Computed values

Within PET-OMat-S (machine-learned potential), Cu<sub>2</sub>CoAl<sub>3</sub> [P4/mmm] is found to have an incompressibility of 133 GPa.
Within hybrid DFT (HSE06), Co2PtAl4 [R-3m] is found to have an incompressibility of 170 GPa.
Within PET-MAD-S 1.6 (machine-learned potential), Y2Ga2Sn2N [I4/mmm] is found to have an incompressibility of 61 GPa.
LaCsSe2 [R-3m] was studied in DFT-PBEsol, where its incompressibility equals 34 GPa.
Within DFT (r2SCAN), LuCuO<sub>3</sub> [Pm-3m] (on the lattice of LaCuO3) is found to have an incompressibility of 136 GPa.
Within vdW-DF, ZrFe<sub>2</sub>Ge [Fm-3m] is found to have an incompressibility of 173 GPa.
Within DFT-PBEsol, Co2NiGa [P4/mmm] (remark: doubtful: the cell is unstable against strain in DFT) is found to have an incompressibility of 207 GPa.
Sr<sub>2</sub>PdAuIn<sub>4</sub> [Amm2] was studied in MACE-MPA-0 (machine-learned potential), where its incompressibility equals 43 GPa.
CsZnP [P-6m2] was studied in DFT (r2SCAN), where its incompressibility equals 38 GPa.
Au2Cu3NiGa2 [Amm2] was studied in MACE-MPA-0 (machine-learned potential), where its incompressibility equals 124 GPa.
Within DFT-PBEsol, TiNi<sub>4</sub>Al<sub>5</sub> [P4/mmm] is found to have an incompressibility of 157 GPa.
Within r2SCAN+D3(BJ), Sn<sub>2</sub>TeS<sub>6</sub> [P-31m] is found to have an incompressibility of 33 GPa.
Within DFT-PBEsol, CrAsS<sub>2</sub> [C2/m] (remark: doubtful: it relaxed to a cell whose proportions differ from the given one's by over 8%) is found to have an incompressibility of 79 GPa.
Ni<sub>5</sub>In<sub>3</sub> [Cmmm] was studied in SevenNet-l3i5 (machine-learned potential), where its incompressibility equals 133 GPa.
Within DFT-PBEsol, CaSn<sub>2</sub>Se<sub>3</sub> [P-3m1] is found to have an incompressibility of 55 GPa.
Sr<sub>4</sub>As<sub>2</sub>ClBr [P-1] (P-1 order) was studied in MACE-MPA-0 (machine-learned potential), where its incompressibility equals 29 GPa.